First-principles data

When Se(i)^{0} in Sc8Se3S4 [C2/m] (relative to the pure elements, supercell of 30 atoms) is calculated with DFT (r2SCAN), the ΔE_f is -3.81 eV.
We ran WC on H(i)^{0} in ordered PbSnSe0.5Te1.5 [R-3m] (relative to the pure elements, supercell of 32 atoms) (remark: doubtful: it includes the strain energy of another functional's geometry) and found that its ΔE_f is 1.28 eV.
We ran PET-OMat-S (machine-learned potential) on v(Cl)^{0} in caesium hexachloroosmate(IV) [Fm-3m] (relative to the pure elements, supercell of 36 atoms) and found that its ΔE_f is 2.42 eV.
We ran DFT (r2SCAN) on Hf(Ni)^{0} in Hf-Pt-Ni compound HfPtNi4 [F-43m] (relative to the pure elements, supercell of 24 atoms) and found that its ΔE_f is 0.34 eV.
When Zr(Cu)^{0} in Zr4CuP (zirconium copper phosphide) [P4/mcc] (relative to the pure elements, supercell of 24 atoms) is calculated with DFT (r2SCAN), the ΔE_f is 1.16 eV.
When v(Si)^{0} (site 8 of 8) in SnGe5Si8 [R3m] (relative to the pure elements, supercell of 42 atoms) is calculated with DFT (r2SCAN) (remark: doubtful: a label or description may not fit the structure that was computed), the ΔE_f is 3.67 eV.
We ran PET-OMat-S (machine-learned potential) on a neutral Hf vacancy in HfZrTi2As2 [I4mm] (30-atom cell, from the pure elements) and found that its ΔE_f is 2.41 eV.
When v(As)^{0} in ZnBa2AsSb [P21/m] (relative to the pure elements, supercell of 30 atoms) is calculated with hybrid DFT (HSE06) (remark: doubtful: it includes the strain energy of another functional's geometry), the ΔE_f is 2.70 eV.
We ran r²SCAN+SOC on Ag(Ir)^{0} (14-fold site) in Sc-Ir-Ag compound Sc4Ir3Ag [R-3m] (relative to the pure elements, supercell of 32 atoms) (remark: doubtful: it includes the strain energy of another functional's geometry) and found that its ΔE_f is 1.60 eV.
We ran vdW-DF-cx on v(Ge)^{0} (4-fold site) in TiCoGe2 (titanium cobalt germanide) [P4/nmm] (relative to the pure elements, supercell of 32 atoms) (remark: doubtful: it includes the strain energy of another functional's geometry) and found that its ΔE_f is 2.61 eV.
When Ga(Sb)^{0} (next to 1 Al and 3 Ga) in Al2Ga4P3Sb3 [Pm] (relative to the pure elements, supercell of 24 atoms) is calculated with hybrid DFT (HSE06) (remark: doubtful: it includes the strain energy of another functional's geometry), the ΔE_f is 1.42 eV.
We ran vdW-DF-cx on Au(i)^{0} in Au-Sn compound AuSn3 [C2] (Sn-rich limit, 32-atom supercell) (remark: doubtful: it includes the strain energy of another functional's geometry) and found that its ΔE_f is 1.03 eV.
When Au(i)^{0} in Mg-Au-In compound Mg3Au12In [P4/mmm] (relative to the pure elements, supercell of 32 atoms) is calculated with BLYP (remark: doubtful: it includes the strain energy of another functional's geometry), the ΔE_f is 5.12 eV.
When v(O)^{0} (site 1 of 2) in BaSr2Ti3O9 (barium strontium titanium oxide) [P-3m1] (relative to the pure elements, supercell of 30 atoms) is calculated with DFT (r2SCAN), the ΔE_f is 5.83 eV.
We ran BEEF-vdW on v(Ni)^{0} in nickel sulfarsenide [P213] (relative to the pure elements, supercell of 24 atoms) and found that its ΔE_f is 1.60 eV.
When v(Sb)^{0} (site 1 of 7) in In6GaSb7 (indium gallium antimonide) [P1] (relative to the pure elements, supercell of 28 atoms) is calculated with hybrid DFT (HSE06) (remark: doubtful: it includes the strain energy of another functional's geometry), the ΔE_f is 2.84 eV.
We ran r²SCAN+rVV10 on v(O)^{0} (site 4 of 6) in Sc3ZrO6 (scandium zirconium oxide) [P21/m] (relative to the pure elements, supercell of 40 atoms) and found that its ΔE_f is 6.54 eV.
When v(O)^{0} (4-fold site) in CsFeMo2O8 (cesium iron molybdenum oxide) [P-3] (relative to the pure elements, supercell of 36 atoms) is calculated with DFT (PBEsol) (remark: not the ground state; doubtful), the ΔE_f is 4.19 eV.
We ran DFT (r2SCAN) on v(N)^{0} (site 2 of 3) in ordered W0.2Mo0.8N [P-6m2] (relative to the pure elements, supercell of 40 atoms) and found that its ΔE_f is 0.23 eV.
We ran PET-OMAD-S (machine-learned potential) on Sc(i)^{0} in MgScSe2 (magnesium scandium selenide) [P-3m1] (relative to the pure elements, supercell of 36 atoms) and found that its ΔE_f is 3.26 eV.
When H(i)^{0} in Ca-Y-Pd compound CaYPd6 [P-6m2] (relative to the pure elements, supercell of 24 atoms) is calculated with DFT (PBEsol), the ΔE_f is -0.77 eV.
When Va(Hf)^{0} in Hf-V-Fe compound Hf2V3Fe [R-3m] (relative to the pure elements, supercell of 24 atoms) is calculated with r²SCAN-L, the ΔE_f is 4.89 eV.
We ran AM05 on H(i)^{0} in Mg-Ir compound MgIr3 [I4/mmm] (Ir-rich limit, 32-atom supercell) (remark: doubtful: it includes the strain energy of another functional's geometry) and found that its ΔE_f is 0.18 eV.
When Va(Mo)^{0} (next to 3 S and 3 Se) in VMoS3Se [P3m1] (relative to the pure elements, supercell of 36 atoms) is calculated with rVV10, the ΔE_f is 5.07 eV.
When v(Cs)^{0} (18-fold site) in Cs-Ga compound Cs2Ga3 [Fmmm] (Cs-rich limit, 30-atom supercell) is calculated with hybrid DFT (HSE06) (remark: doubtful: it includes the strain energy of another functional's geometry), the ΔE_f is 0.27 eV.
When v(P)^{0} (site 3 of 4) in ordered In0.125Ga0.875P [Amm2] (relative to the pure elements, supercell of 32 atoms) is calculated with DFT (r2SCAN), the ΔE_f is 3.79 eV.
When Ni(Ti)^{0} in BaTiNiAs2 (barium titanium nickel arsenide) [I-4m2] (relative to the pure elements, supercell of 25 atoms) is calculated with MACE-MPA-0 (machine-learned potential), the ΔE_f is 1.49 eV.
We ran DFT (LDA) on Sc(Pt)^{0} (site 2 of 2) in Sc-Pt-Zn compound ScPt2Zn [I-4m2] (relative to the pure elements, supercell of 36 atoms) (remark: doubtful: it includes the strain energy of another functional's geometry) and found that its ΔE_f is 0.32 eV.
When a neutral Ru vacancy (next to 6 Al, 2 Nb and 6 Ru) in NbRu5NiAl5 [I-4m2] (24-atom cell, from the pure elements) is calculated with DFT (r2SCAN), the ΔE_f is 1.95 eV.
When a neutral Rh vacancy in FeRh2Al3 [P4/mmm] (24-atom cell, from the pure elements) is calculated with DFT (PBEsol), the ΔE_f is 2.38 eV.
We ran N12 on a neutral Ca interstitial in Ca2Ag5Zn2 [P4/mmm] (36-atom cell, from the pure elements) (remark: doubtful: it includes the strain energy of another functional's geometry) and found that its ΔE_f is 1.41 eV.
When v(Hf)^{0} (6-fold site) in Hf-Al-Sn compound Hf5AlSn2 [C2/c] (relative to the pure elements, supercell of 32 atoms) is calculated with DFT (PBEsol), the ΔE_f is 2.20 eV.